First-principles data

Mn2Al3 (P4_132, cubic) by r2SCAN meta-GGA -> per-atom electron population of the occupied Mn(3d) states 5.9, DOS-weighted average of E − E_F over occupied Mn 3d states -2.57 eV, per-atom electron population of the occupied Al(3p) states 2.3, DOS-weighted average of E − E_F over occupied Al 3p states -4.32 eV
Y2Ir4InSi3 (P-4m2) by r2SCAN meta-GGA -> formation energy from the elements -0.96 eV atom⁻¹
alpha-PbF2 (Pnma) by r2SCAN meta-GGA -> energy above hull (E_hull) 0.0 meV/atom, E_coh per atom 4.08 eV atom⁻¹, mass density 8.50 g cm⁻³, heat of formation with spin-orbit effects included -2.431 eV atom⁻¹ [experimental value: cohesive energy = 244.2 kcal/mol (PbCl2 type), density = 8.24 g/cm³ (α, orthorhombic), formation enthalpy = -664 kJ/mol (orthorhombic)]
Tl5I3Br2 (C2/m) by r²SCAN+rVV10 -> mean net atomic charge of Tl from Bader analysis 0.62 e, mean net atomic charge of I from Bader analysis -0.59 e, mean net atomic charge of Br from Bader analysis -0.67 e
ordered Zr0.5Ti0.5Ga3 (P4/mmm, tetragonal) by r2SCAN meta-GGA -> plasma frequency 6.74 eV, root mean square (RMS) electron velocity on the Fermi surface 7.97 ×10⁵ m/s, electrical resistivity times electron MFP 9.27 ×10⁻¹⁶ Ω m², lowest free-carrier plasma energy 6.73 eV, Drude plasma energy (maximum over directions) 6.75 eV, ρλ along the most favorable axis 9.15 ×10⁻¹⁶ Ω m²
CoCrCl6 (C2) by r²SCAN+U+rVV10 -> conduction-band effective mass at 7° from [101] 2.7 m0, electron effective mass along b 6.9 m0, conduction-band effective mass at 9° from [10−1] 23 m0
TlBiP2Se6 (P2_1/c, monoclinic) by r²SCAN+rVV10 -> hole effective mass at 17° from the c axis 0.55 m0, hole effective mass along the b axis 1.5 m0, m_h* (17° from a*) 2.3 m0
TaNb5Ru6 (Cmmm, orthorhombic) by r2SCAN meta-GGA -> mean Bader basin volume V_Bader of Ta 12.7 Å³, mean Bader basin volume V_Bader of Nb 13.5 Å³, mean Bader basin volume V_Bader of Ru 18.3 Å³
C6H4O4N2·2H2O (P-1, triclinic) by r²SCAN+rVV10 -> electron effective mass m_n* (density of states) 3.7 m0, CB effective density of states at 300 K 1.8e+20 cm⁻³, energy offset of the second conduction band from the first 1.18 eV, hole effective mass 7.0 m0, hole density-of-states effective mass 8.4 m0, 300 K effective density of valence-band states N_V 6.1e+20 cm⁻³
Cs3UCl6 (P2_1/c, monoclinic) by r²SCAN+U -> K/μ 3.27, v_l 2.34 km s⁻¹, transverse acoustic velocity 1.09 km s⁻¹, mean sound speed 1.23 km s⁻¹, θ_Debye 106 K, theoretical minimum κ_L 0.21 W m-1 K-1
Y2MgSe3 (I4/mmm, tetragonal) by r2SCAN meta-GGA -> real part of the relative permittivity at 633 nm 2.0, imaginary part of the dielectric function at 633 nm 6.9
ordered Pa3PTe1.5S0.5 (C2/m, monoclinic) by r²SCAN+rVV10 -> mean Bader basin volume V_Bader of Pa 22.2 Å³, mean Bader basin volume V_Bader of P 22.8 Å³, mean Bader basin volume V_Bader of Te 32.5 Å³, mean Bader basin volume V_Bader of S 21.2 Å³
CdCoSnO4 (Imma, orthorhombic) by r²SCAN+U -> formation energy from the elements -1.60 eV atom⁻¹
Ag2Zn8Al3 (P2/m, monoclinic) by r2SCAN meta-GGA -> resistivity × MFP, worst axis 19.6 ×10⁻¹⁶ Ω m²
KCrH2F6 (C2/c) by r²SCAN+U -> magnetic moment 0.30 μB/atom
C7H5CuN5O3 (P-1, triclinic) by r²SCAN+rVV10 -> m_h* (11° from b) 5.0 m0, hole effective mass at 12° from [101] 14 m0, m_h* (30° from a*) 17 m0
Cu3CoO6 (Cmmm) by r²SCAN+U -> Cu-3d N(E_F) per eV per Cu atom 0.21, Co-3d N(E_F) per eV per Co atom 0.20, O-2p N(E_F) per eV per O atom 0.20
CeCoSi2 (Cmcm, orthorhombic) by r2SCAN meta-GGA -> log-log slope of magnetic moment versus volume 18.5, bulk modulus 115 GPa
TlMnIBr2 (P21/m) by r²SCAN+U+rVV10 -> mean Bader basin volume V_Bader of Tl 32.1 Å³, mean Bader basin volume V_Bader of Mn 14.4 Å³, mean Bader basin volume V_Bader of I 47.8 Å³, mean Bader basin volume V_Bader of Br 36.6 Å³
C12H14N2O3S3 (P-1, triclinic) by r²SCAN+rVV10 -> theoretical direct band gap 2.76 eV
SrRh (Pnma, orthorhombic) by r2SCAN meta-GGA -> mean net atomic charge of Sr from Bader analysis 1.28 e, mean net atomic charge of Rh from Bader analysis -1.28 e
Ba6AuAs2N (P2_1/c, monoclinic) by r²SCAN+rVV10 -> mean net atomic charge of Ba from Bader analysis 1.17 e, mean net atomic charge of Au from Bader analysis -1.42 e, mean net atomic charge of As from Bader analysis -1.87 e, mean net atomic charge of N from Bader analysis -1.84 e
NiMn5O12 (C2/m, monoclinic) by HSE06 hybrid DFT -> theoretical E_g 2.85 eV
YFe2AsN (Cmcm, orthorhombic) by r2SCAN meta-GGA -> distance between the nearest iron and nitrogen atoms 1.88 Å, distance between the nearest iron and arsenic atoms 2.37 Å, distance between the nearest yttrium and nitrogen atoms 2.55 Å